| Formula | Space group | System | Theory | Remark | Result | measured |
|---|---|---|---|---|---|---|
| ErSeI | Pmmn | - | HSE06+D3(BJ) | not the ground state; doubtful | calculated E_g 2.8 eV | - |
| InCaCsBr6 | P312 | (11-20) facet, 14.4 Å film | HSE | - | E_surf 0.1 J m-2 | - |
| Ga5AlCu4Sc2 | Cmmm | - | r²SCAN | - | calculated E_g 0.0 eV | - |
| KLiCu2Cl4 | I222 | (001) surface, 12.0 Å film | r²SCAN | - | electron affinity 2.7 eV | - |
| AlYCO | P63mc | (11-20) facet, 6.9 Å film | MACE-MPA-0 (machine-learned potential) | - | E_surf 1.5 J m-2 | - |
| InTi3N2 | P63/mmc | In_{Ti}^{0} (6-fold site), 48-atom cell, from the pure elements | vdW-DF2 | doubtful: it includes the strain energy of another functional's geometry | defect formation energy 7.4 eV | - |
| ZrHfY4As5P | Cm | - | r²SCAN | - | mean separation ⟨d⟩ between hafnium and its 6 closest neighbors 2.730 Å; mean separation ⟨d⟩ between zirconium and its 6 closest neighbors 2.759 Å | - |
| Sc6RuBi2 | P-62m | neutral H interstitial, 27-atom cell | TM | - | DOS near E_F (about ±0.4 eV) 0.866 states/eV per atom | - |
| SnBr2 | P63/m | neutral Sn-on-Br antisite (2-fold site), 36-atom cell | TASK | - | calculated maximum bandgap in the neighbourhood of the Fermi energy 1.374 eV; calculated HOMO-LUMO gap 0.827 eV | undoped SnBr2 (Pnma): band gap = 3.4 eV |
| BiCu2La5 | I4/mcm | Sn_{Bi}, 1 in 4 | r²SCAN | - | DOS near E_F (about ±0.4 eV) 1.119 states/eV per atom | - |
| VW3S5Se3 | P3m1 | - | rVV10 | - | DOS near E_F (about ±0.4 eV) 0.173 states/eV per atom; degree of spin polarisation around E_F -24.72 %; highest spin magnetic moment among all atomic sites 0.791 μ_B | - |
| Pt2MoSi3 | Pmc21 | Ag_{Pt} (10-fold site), 1 in 8 | DFT-LDA | doubtful: it includes the strain energy of another functional's geometry | substitution energy 2.0 eV | - |
| V3WSeTe7 | Cm | v_{Te}^{0} (site 5 of 7), 36-atom cell, from the pure elements | r²SCAN | doubtful: it includes the strain energy of another functional's geometry | defect formation energy 0.3 eV | - |
| PdTiSi | Pnma | (110) facet, 6.4 Å film | PET-OMAD-S (machine-learned potential) | - | E_surf 2.3 J m-2 | - |
| Zn4RhY | F-43m | - | r²SCAN | - | formation enthalpy -0.5 eV per atom | - |
| Ga3Cs2 | Fmmm | V_{Ga}^{0} (4-fold site), 30-atom cell | HSE | doubtful | total spin magnetic moment of the cell 0.255 μ_B; highest spin magnetic moment among all atomic sites 0.037 μ_B | - |
| Zn3AuSr2 | Fmmm | Sr_{i}^{0}, 36-atom cell, from the pure elements | PET-OMat-S (machine-learned potential) | - | defect formation energy 2.2 eV | - |
| Al4GaAg2 | R-3m | - | GGA-PBEsol | - | DOS near E_F (about ±0.4 eV) 0.314 states/eV per atom | - |
| PdV4 | Fmmm | - | r²SCAN | - | DOS near E_F (about ±0.2 eV) 1.181 states/eV per atom | - |
| NiAs-type ScTe | - | (11-20) facet, 18.2 Å film | WC | - | DOS near E_F (about ±0.2 eV) 0.816 states/eV per atom | - |
| PdMoTi2 | Fm-3m | N_{i}^{0}, 32-atom cell, from the pure elements | r²SCAN | - | defect formation energy -0.5 eV | - |
| Sc3RhGaAl2Sn2 | Amm2 | (010) surface, 12.0 Å film | SG4 | doubtful: it includes the strain energy of another functional's geometry | E_surf 1.2 J m-2 | - |
| CrPS3Te | C2/m | - | DFT-LDA | - | magnetization M 0.5 μ_B/atom | - |
| Au4PtSc5 | P4/mmm | (110) facet, 4.7 Å film | HSE | - | calculated E_g 0.0 eV | - |